Simulation summary

r2SCAN+rVV10//rev-vdW-DF2 run on reaction H2O2* → 2 OH* on Ir(111) precovered with 1.9 hfac per nm², 1.61 nm² cell, hfac: hexafluoroacetylacetonate (remark: the same calculation in rev-vdW-DF2 missed its lab check on clean surfaces' barriers; an adsorbed state may be short-lived; the saddle has no imaginary mode on a rigid slab; the saddle is mainly another motion than the bond's breaking; the top lies below the separated reactants or products) finished: activation energy from the adsorbed reactant = -0.01 eV
r2SCAN+rVV10//rev-vdW-DF2 run on bond-breaking step MoO2Br2* → MoOBr2* + O* on hydrogen-precovered molybdenum (321), 10.8 H nm⁻², A = 1.11 nm² (remark: the same calculation in rev-vdW-DF2 missed its lab check on clean surfaces' barriers; it may split as it lands; a ligand has nearly left the adsorbed molecule; further bonds break past the saddle) finished: activation energy from the adsorbed reactant = 0.55 eV
r2SCAN+rVV10//rev-vdW-DF2 run on reaction Rh(acac)(cod)* → Rh(CH3C(O)CHC(CH2)O)(cod)* + H* on Rh(211) precovered with 7.9 O per nm², 1.78 nm² cell, acac: acetylacetonate, cod: 1,5-cyclooctadiene (remark: the same calculation in rev-vdW-DF2 missed its lab check on clean surfaces' barriers; the surface itself rearranges; the slab's lower magnetic state isn't used) finished: activation energy from the adsorbed reactant = 1.46 eV